Sc4RhCo2Hg [R-3m], -2.4% biaxial strain in the (0001) plane / r2SCAN / density of states within about 0.2 eV of the Fermi level: 0.640 states/eV per atom / spin polarisation near the Fermi level: -10.25 % / largest spin moment on one atom: 1.539 μB
LiLa2AgO2S2 [P-4m2] / HSE06+BSE / refractive index at 589 nm with excitons: 2.508